Simulation summary

## hcp Ru (space group P63/mmc), -1% uniaxial strain along [1-100]
MS2 results
density of electronic states g(E) within roughly 0.2 eV on either side of the Fermi level: 0.784 states/eV per atom
Fermi velocity averaged over the Fermi surface: 6.597 10⁵ m/s

## Si2Ta2W (space group P4/mbm, #127)
DFT-r2SCAN results
density of electronic states g(E) within roughly 0.2 eV on either side of the Fermi level: 0.481 states/eV per atom

## Fe3V (space group Pm-3m, #221)
SCAN results
remark: doubtful
density of electronic states g(E) within roughly 0.2 eV on either side of the Fermi level: 0.937 states/eV per atom
Fermi velocity averaged over the Fermi surface: 2.305 10⁵ m/s
degree of spin polarisation around EF: -93.22 %
maximum spin magnetic moment on a single atom: 2.318 μ_B

## CuMoNi (space group P-6m2, #187)
DFT-r2SCAN results
density of electronic states g(E) within roughly 0.2 eV on either side of the Fermi level: 0.374 states/eV per atom
Fermi velocity averaged over the Fermi surface: 4.634 10⁵ m/s

## Ge4SiSn3 (space group Cm, #8), P = 2 GPa
DFT-HSE06 results
density of electronic states g(E) within roughly 0.2 eV on either side of the Fermi level: 0.035 states/eV per atom

## tungsten(IV) oxide (WO2) (space group Fm-3m, #225), biaxial ε∥ = +1%, (001) plane
MS2 results
density of electronic states g(E) within roughly 0.2 eV on either side of the Fermi level: 1.428 states/eV per atom
Fermi velocity averaged over the Fermi surface: 1.936 10⁵ m/s

## Ag2PtCuAl2 (space group C2)
SOGGA11 results
density of electronic states g(E) within roughly 0.2 eV on either side of the Fermi level: 0.363 states/eV per atom

## CuLa2RuZn4 (space group Amm2, #38)
optB86b-vdW results
density of electronic states g(E) within roughly 0.2 eV on either side of the Fermi level: 0.554 states/eV per atom

## PPdY (space group P63/mmc, #194), biaxial ε∥ = +3%, (0001) plane
OFR2 results
remark: doubtful: the average over energy may be far from the value at the Fermi level itself, and can even change the other way
density of electronic states g(E) within roughly 0.2 eV on either side of the Fermi level: 0.322 states/eV per atom

## TaCuAl (space group P-62m)
vdW-DF-cx results
density of electronic states g(E) within roughly 0.2 eV on either side of the Fermi level: 0.534 states/eV per atom

## Au2CdSc (space group Fm-3m, #225)
DFT-HSE06 results
density of electronic states g(E) within roughly 0.2 eV on either side of the Fermi level: 0.415 states/eV per atom
Fermi velocity averaged over the Fermi surface: 8.747 10⁵ m/s

## La6In2NO (space group Fm-3m)
DFT-HSE06 results
remark: doubtful
density of electronic states g(E) within roughly 0.2 eV on either side of the Fermi level: 0.367 states/eV per atom

## Pt2S3Te (space group P3m1, #156), biaxial ε∥ = -1.5%, (0001) plane
rVV10 results
density of electronic states g(E) within roughly 0.2 eV on either side of the Fermi level: 0.211 states/eV per atom
total energy per atom referenced to zero strain: 4.397 meV atom⁻¹
⟨σ∥⟩ (tension positive): -2.218 GPa

## Hf2MoN3 (space group Immm, #71)
r2SCAN+SOC results
density of electronic states g(E) within roughly 0.2 eV on either side of the Fermi level: 0.345 states/eV per atom

## Al2PdSe4 (space group I-42m, #121)
rMS-RPBEl results
density of electronic states g(E) within roughly 0.2 eV on either side of the Fermi level: 0.679 states/eV per atom

## dimagnesium silicide (Mg2Si) (space group P-62m, #189)
HSE12 results
density of electronic states g(E) within roughly 0.2 eV on either side of the Fermi level: 0.132 states/eV per atom